{"formula": "adsorbate-free Rh (111) facet", "case": "surface Rh atom (bonded to 9 Rh, and to N of the adsorbate; 0.1 Å above the adsorbate-free surface's top heavy atom; one of 3 alike) beside intact adsorbed NO, areal coverage of 1.01 per square nanometer", "xc": "r2SCAN ΔSCF on r2SCAN+rVV10 geometries", "rhodium 3d5/2 electron binding energy below the Fermi level after calibration against a single experimental peak [eV]": 307.00, "Rh 3d5/2 CLS relative to the substrate component [eV]": -0.22, "initial-state part of BE(Rh 3d5/2) − BE(substrate Rh 3d5/2) [eV]": -0.36, "core-hole screening contribution to the Rh 3d5/2 BE shift relative to the substrate signal [eV]": 0.14}